Within ωB97M-V//r2SCAN+rVV10, the reaction SiH4 → SiH3* + H* (opening one of the surface's Si-O bonds) on dried amorphous SiO₂ surface exposing strained Si sites (free OH density 1.4 nm⁻²) (1.45 nm² periodic slab model) (remark: r2SCAN+rVV10 missed its lab check on barriers; one patch of a glass that a learned potential made; the slab has a lower form) is found to have an activation barrier from the adsorbed state of 0.44 eV and a ΔE‡ relative to the separated reactants of 0.10 eV.